DFT results

crystal, space group, system, method, volume [Å³ per atom]
Hf8Ru3Au, P4/mmm, -, DFT (PBEsol), 18
rhombohedral scandium titanium nickel oxide ScTi2NiO6, R3, -, DFT (r2SCAN), 11
monoclinic titanium zirconium oxide TiZrO4, C2/m, -, SevenNet-0 (machine-learned potential), 14
monoclinic HgGeTe, C2/m, 1.5 GPa, DFT (PBEsol), 27